Calculated properties

4H-SiC, B_Si–S_C center, 4H polytype, charge 0, spin 1/2, on the hexagonal site of C and the hexagonal site of Si, about Cs symmetry, nucleus: C with 4 Si at 1.84 to 1.89 Å, 1.84 Å from the atom with the most spin
functional: HSE06
remark: the cell is far too small for this state; sensitive to the k-mesh; rough, as it's sensitive to the k-mesh
¹³C isotropic hyperfine parameter a_iso: 38.5 MHz
anisotropic ¹³C HFC A_aniso (A∥ = A_iso + 2A_aniso): -0.59 MHz

cubic diamond (C), Zn_C, charge +1, spin 3/2, about Td symmetry, nucleus: C with 4 C at 1.50 to 1.55 Å, 1.5 Å from the atom with the most spin, mean of 12 alike
functional: HSE06
¹³C isotropic hyperfine parameter a_iso: -4.19 MHz
anisotropic ¹³C HFC A_aniso (A∥ = A_iso + 2A_aniso): 1.07 MHz
spin-up minus spin-down electron count in the atom's Voronoi cell: 0.015 electrons
s-orbital spin population in the atom's PAW sphere: -0.002 electrons
p-orbital spin population in the atom's PAW sphere: 0.005 electrons